First-principles data

compound	space group	system	theory	remark	result	lab value
ZrSn3S8	P-3m1	-	LDA	-	hole effective mass (harmonic mean over directions) 0.671 mₑ	-
CuAl	P4/mmm	-	PBE	-	volumetric mass density 5.565 g/cc; average distance from each atom to its closest neighbor 2.609 Å; a 2.872 Å; c 3.275 Å; ⟨d_NN⟩ (Cu site, 12-fold coordination) 2.696 Å	CuAl (η, C2/m): density 5.31 g/cm³
GaY3N4	P-43m	-	r2SCANh	-	calculated direct band gap 1.456 eV	-
WOSe	P-6m2	-1.5% axial strain in the [0001] direction	rev-vdW-DF2	without LO-TO splitting	highest-frequency Γ mode without LO–TO splitting 672 cm-1	-